Ta2Si2CGe3 (space group Cmm2, no. 35) was studied in r2SCAN meta-GGA, where its density of states within about 0.2 eV of the Fermi level equals 0.533 states/eV per atom.
V3B2 (space group P4/mbm) (+0.8% biaxial strain in the (001) plane) was studied in SCAN, where its density of states within about 0.2 eV of the Fermi level equals 0.365 states/eV per atom.
Fe3Ni (space group Immm, no. 71) (at 2 GPa) was studied in optB88-vdW, where its density of states within about 0.2 eV of the Fermi level equals 1.189 states/eV per atom, its mean Fermi velocity equals 2.467 10⁵ m/s, its spin polarisation near the Fermi level equals -37.38 % and its largest spin moment on one atom equals 2.493 μB.
Mg4Sn3 (space group Immm, no. 71) (at 0.5 GPa) was studied in HISS, where its density of states within about 0.2 eV of the Fermi level equals 0.300 states/eV per atom.
Within HSE06 hybrid DFT, InBiSe2 (space group C2/c, no. 15) is found to have a density of states within about 0.2 eV of the Fermi level of 0.156 states/eV per atom.
Within MVS, ZrCuF6 (space group Fm-3m, no. 225) (on the lattice of ZrAuF6) (remark: doubtful: the average over energy may be far from the value at the Fermi level itself, and can even change the other way) is found to have a density of states within about 0.2 eV of the Fermi level of 0.570 states/eV per atom.
hexagonal uranium disilicide (+1% biaxial strain in the (10-10) plane) was studied in r2SCAN meta-GGA, where its density of states within about 0.2 eV of the Fermi level equals 1.201 states/eV per atom, its mean Fermi velocity equals 2.080 10⁵ m/s, its spin polarisation near the Fermi level equals 57.43 %, its largest spin moment on one atom equals 2.005 μB, its energy relative to the unstrained cell equals 1.952 meV/atom and its mean in-plane stress, positive in tension equals -0.345 GPa.
Within MS-B86bl, YbNi2As2 (space group I4/mmm) (+2% biaxial strain in the (100) plane, other dimensions held) is found to have a density of states within about 0.2 eV of the Fermi level of 0.483 states/eV per atom, an energy relative to the unstrained cell of 9.012 meV/atom and a mean in-plane stress, positive in tension of 4.476 GPa.
Ga2As2Se3Te3 (space group P2/m) (+1% uniaxial strain along [010], other dimensions held) was studied in r²SCAN+SOC, where its density of states within about 0.2 eV of the Fermi level equals 0.320 states/eV per atom.
kotulskite (PdTe) (space group P63/mmc) (+3.38% shear strain between [0001] and [1-100]) was studied in HSE06 hybrid DFT, where its density of states within about 0.2 eV of the Fermi level equals 0.358 states/eV per atom and its mean Fermi velocity equals 7.178 10⁵ m/s.
Within r2SCAN meta-GGA, La2InTe (space group R-3m) is found to have a density of states within about 0.2 eV of the Fermi level of 0.514 states/eV per atom, a mean Fermi velocity of 4.423 10⁵ m/s, a shear modulus (Hill average) of 21.39 GPa, a Young's modulus (Hill average) of 56.02 GPa, an elastic constant C11 of 73.61 GPa and an elastic constant C12 of 26.62 GPa.
TaNb3Mo3Al (space group R3, no. 146) was studied in OFR2, where its density of states within about 0.2 eV of the Fermi level equals 0.614 states/eV per atom.
Within LAK, CoPd5 (space group Cmmm) is found to have a density of states within about 0.2 eV of the Fermi level of 0.971 states/eV per atom, a spin polarisation near the Fermi level of -70.56 % and a largest spin moment on one atom of 2.326 μB.
Within DFT (PBEsol), Ni3Pt4Cu (space group P4/mmm) is found to have a density of states within about 0.2 eV of the Fermi level of 1.353 states/eV per atom, a spin polarisation near the Fermi level of -42.28 % and a largest spin moment on one atom of 0.722 μB.
LaLu2Co2B2O3 (space group I4/mmm, no. 139) (on the lattice of LaY2Co2B2O3) was studied in DFT (PBEsol), where its density of states within about 0.2 eV of the Fermi level equals 0.290 states/eV per atom.
Within r2SCAN meta-GGA, face-centered cubic tungsten is found to have a density of states within about 0.2 eV of the Fermi level of 1.275 states/eV per atom and a mean Fermi velocity of 4.648 10⁵ m/s.
Within DFT (PBEsol), ZrNiCuIn (space group F-43m, no. 216) is found to have a density of states within about 0.2 eV of the Fermi level of 0.426 states/eV per atom and a mean Fermi velocity of 3.960 10⁵ m/s.
HgI (mercurous iodide) (space group F-43m, no. 216) (at 0.5 GPa) was studied in mTASK, where its density of states within about 0.2 eV of the Fermi level equals 0.811 states/eV per atom and its mean Fermi velocity equals 3.590 10⁵ m/s.
Within r2SCAN meta-GGA, BaPd2Cd (space group Pmmn, no. 59) (on the lattice of BaPd2Ga) is found to have a density of states within about 0.2 eV of the Fermi level of 0.370 states/eV per atom.
Sr2PtCu (space group P63/mmc, no. 194) was studied in DFT (PBEsol), where its density of states within about 0.2 eV of the Fermi level equals 0.673 states/eV per atom.
Ge3Sn4C3 (space group R3m, no. 160) (at 2.5 GPa) was studied in DFT (PBEsol), where its density of states within about 0.2 eV of the Fermi level equals 0.293 states/eV per atom.
Within SCAN+rVV10, 1T-VS2 (space group P-3m1) (-0.5% biaxial strain in the (10-10) plane) is found to have a density of states within about 0.2 eV of the Fermi level of 0.714 states/eV per atom and a mean Fermi velocity of 3.194 10⁵ m/s.
ZrTa3Pt2Ge4 (space group Cm) was studied in DFT-LDA, where its density of states within about 0.2 eV of the Fermi level equals 0.381 states/eV per atom.
Co4PtPd2Ni3 (space group P4mm, no. 99) (at 20 GPa) was studied in r2SCAN meta-GGA, where its density of states within about 0.2 eV of the Fermi level equals 0.821 states/eV per atom, its spin polarisation near the Fermi level equals -62.27 % and its largest spin moment on one atom equals 2.030 μB.